DFT results

| Formula | Symmetry | System | Functional | Remark | Result |
|---|---|---|---|---|---|
| LiSr2RuO6 | Fm-3m, No. 225 | neutral V_Sr center, periodic cell with 40 atoms | r2SCAN | - | average outward breathing displacement of the defect's nearest neighbours 0.043 Å; largest host-atom relaxation distance 0.076 Å |
| BN | P-6m2, No. 187 | neutral V_N center (site 1 of 2), periodic cell with 48 atoms | r2SCAN+rVV10 | - | average outward breathing displacement of the defect's nearest neighbours -0.104 Å; largest host-atom relaxation distance 0.104 Å |
| Cd2OS | Cm, No. 8 | neutral V_O center (site 1 of 2), periodic cell with 32 atoms | HSE06 | - | average outward breathing displacement of the defect's nearest neighbours -0.155 Å; largest host-atom relaxation distance 0.409 Å |
| ScTaO4 | P2/m, No. 10 | neutral Ta_Sc center, periodic cell with 24 atoms | r2SCAN+D3(BJ) | - | average outward breathing displacement of the defect's nearest neighbours -0.063 Å; largest host-atom relaxation distance 0.088 Å |
| Al3P2As | Pm | neutral As vacancy (site 1 of 2), 48-atom cell | r2SCAN | - | average outward breathing displacement of the defect's nearest neighbours -0.220 Å; largest host-atom relaxation distance 0.400 Å |
| Ba2Sr3InGa5 | P-6m2 | neutral Ga vacancy (3-fold site), 33-atom cell | r2SCAN | - | average outward breathing displacement of the defect's nearest neighbours -0.141 Å; largest host-atom relaxation distance 0.171 Å |
| Pb8STe7 | P-1 | neutral Te vacancy (site 4 of 4), 32-atom cell | HSE06 | - | average outward breathing displacement of the defect's nearest neighbours -0.089 Å; largest host-atom relaxation distance 0.455 Å |
| In5AlAs6 | P31m, No. 157 | neutral V_In center (site 1 of 2), periodic cell with 36 atoms | r2SCAN | - | average outward breathing displacement of the defect's nearest neighbours -0.245 Å; largest host-atom relaxation distance 0.270 Å |
| LaAuS2 | Pmma, No. 51 | neutral V_Au center, periodic cell with 32 atoms | r2SCAN | - | average outward breathing displacement of the defect's nearest neighbours -0.240 Å; largest host-atom relaxation distance 0.266 Å |
| In2GaP2As | Pm, No. 6 | neutral V_Ga center (next to 1 As and 3 P), periodic cell with 24 atoms | r2SCAN | - | average outward breathing displacement of the defect's nearest neighbours -0.076 Å; largest host-atom relaxation distance 0.305 Å |
| TiMoGe4 | C2/m, No. 12 | neutral V_Mo center, periodic cell with 36 atoms | r2SCAN | - | average outward breathing displacement of the defect's nearest neighbours -0.026 Å; largest host-atom relaxation distance 0.078 Å |
| PtNi4CuAl6 | P4mm, No. 99 | neutral Al_Ni center (site 1 of 4), periodic cell with 24 atoms | r2SCAN | doubtful: the result may have an error that comes from the set-up or the analysis | average outward breathing displacement of the defect's nearest neighbours 0.043 Å |
| B3N2P | C222, No. 21 | neutral P_B center (next to 3 N and 1 P), periodic cell with 24 atoms | r2SCAN | - | average outward breathing displacement of the defect's nearest neighbours 0.097 Å; largest host-atom relaxation distance 0.556 Å |
| Rh2CoAl3 | P4/mmm, No. 123 | neutral V_Co center, periodic cell with 24 atoms | r2SCAN | - | average outward breathing displacement of the defect's nearest neighbours -0.036 Å; largest host-atom relaxation distance 0.038 Å |
| CuFeCo4Se8 | I-4m2, No. 119 | neutral V_Se center (next to 3 Co and 1 Cu), periodic cell with 28 atoms | r2SCAN | not the ground state | average outward breathing displacement of the defect's nearest neighbours 0.206 Å; largest host-atom relaxation distance 0.463 Å |
| YbPd2Si2 | I4/mmm, No. 139 | neutral V_Yb center, periodic cell with 25 atoms | r2SCAN | - | average outward breathing displacement of the defect's nearest neighbours -0.004 Å; largest host-atom relaxation distance 0.018 Å |
| Ag15In4Bi | P4/mmm | neutral Ag vacancy (site 3 of 6), 40-atom cell | r2SCAN | - | average outward breathing displacement of the defect's nearest neighbours -0.023 Å; largest host-atom relaxation distance 0.112 Å |
| SrScCuTe3 | Cmcm, No. 63 | neutral V_Cu center, periodic cell with 36 atoms | r2SCAN | - | average outward breathing displacement of the defect's nearest neighbours 0.017 Å; largest host-atom relaxation distance 0.076 Å |
| Cs2PdH2 | I4/mmm, No. 139 | neutral V_H center, periodic cell with 25 atoms | r2SCAN | - | average outward breathing displacement of the defect's nearest neighbours 0.032 Å; largest host-atom relaxation distance 0.045 Å |
| Nb2Si3C5 | P3m1, No. 156 | neutral V_C center (site 1 of 5), periodic cell with 40 atoms | r2SCAN | - | average outward breathing displacement of the defect's nearest neighbours 0.223 Å; largest host-atom relaxation distance 0.584 Å |
| Mn4GeS8 | R-3m, No. 166 | neutral V_S center (3-fold site), periodic cell with 26 atoms | r2SCAN | - | average outward breathing displacement of the defect's nearest neighbours 0.213 Å; largest host-atom relaxation distance 0.377 Å |
| In6AlAs5Sb2 | P1 | neutral As vacancy (site 5 of 5), 28-atom cell | r2SCAN | - | average outward breathing displacement of the defect's nearest neighbours -0.228 Å; largest host-atom relaxation distance 0.804 Å |
| Y2Ni4CuP3 | P-4m2 | neutral P vacancy (4-fold site), 40-atom cell | r2SCAN | - | average outward breathing displacement of the defect's nearest neighbours 0.160 Å; largest host-atom relaxation distance 0.160 Å |
| ZrTi2In5 | I4/mmm, No. 139 | neutral Zr_In center (next to 6 In, 4 Ti and 2 Zr), periodic cell with 32 atoms | r2SCAN | - | average outward breathing displacement of the defect's nearest neighbours -0.015 Å; largest host-atom relaxation distance 0.057 Å |